Crystal; Symmetry; Case; measured; Method; Remark; Result
ordered Ge0.75Si0.25(110) surface; I-42d, tetragonal; H-passivated thin film, t = 4.0 Å; -; HISS; -; electron affinity 2.4 eV
Ir5Rh4; Immm; (001) surface, 22.8 Å film; -; HSE06; -; calculated band gap 0.0 eV
I3Ru; P6_3/mcm, hexagonal; neutral I antisite on the Ru site (I_Ru), calculated in a cell of 24 atoms; -; PBEsol+DMFT; -; "largest lasting moment of a d shell in the paramagnet 0.280 μB; largest instantaneous moment of a d shell 1.401 μB"
Al3GaN2P2(11-20) surface; P3m1, trigonal; 5.2-Å-thick slab; -; r2SCAN; -; ionization energy 5.6 eV
NbMoSe4; -; sheet; -; GFN1-xTB (tight binding); -; density of states within about 0.4 eV of the Fermi level 0.704 states/eV per atom
α-As2Te3; -; Co dopant on an As site (Co_As) (6-fold site), 1 out of 12; undoped As2Te3 (monoclinic, C2/m): band gap 1.0 eV (0 K); CAM-B3LYP; -; "calculated widest gap near the Fermi level 3.595 eV; calculated gap between filled and empty levels 3.595 eV"
GeLa4PTe2; P2/m, monoclinic; -; -; HSE06; -; density of states within about 0.4 eV of the Fermi level 0.274 states/eV per atom
InSb4Te7; P-3m1, trigonal; neutral In antisite on the Sb site (In_Sb) (site 1 of 2), relative to the pure elements, supercell of 36 atoms; -; MS0; doubtful: it includes the strain energy of another functional's geometry; formation energy -0.5 eV